| formula | method | remark | activation barrier from the adsorbed reactant [eV] |
|---|---|---|---|
| reaction Ti(NH2)(Cp)* → Ti(NH2)* + (Cp)* on N/Ti-terminated TiN(100) | r2SCAN+rVV10//rev-vdW-DF2 | the same calculation in rev-vdW-DF2 missed its lab check | 2.12 |